First-principles data

aluminum nitride, pair made of substitutional zinc on the aluminum site and substitutional beryllium on the aluminum site, net charge -1, electron spin 1/2, roughly Cs local symmetry | r2SCAN on HSE06 geometries | N↑ − N↓ summed over all Al atoms: 0.01 electrons | N↑ − N↓ summed over all Be atoms: -0.01 electrons | N↑ − N↓ summed over all N atoms: 0.94 electrons | N↑ − N↓ summed over all Zn atoms: 0.05 electrons
alpha-aluminum oxide, pair made of substitutional germanium on the aluminum site and substitutional chlorine on the oxygen site, +1 charge state, S = 1/2, symmetry close to C1 | r2SCAN on HSE06 geometries (remark: this charge is never the stable one) | N↑ − N↓ summed over all Al atoms: 0.02 electrons | N↑ − N↓ summed over all Cl atoms: 0.07 electrons | N↑ − N↓ summed over all Ge atoms: 0.39 electrons | N↑ − N↓ summed over all O atoms: 0.53 electrons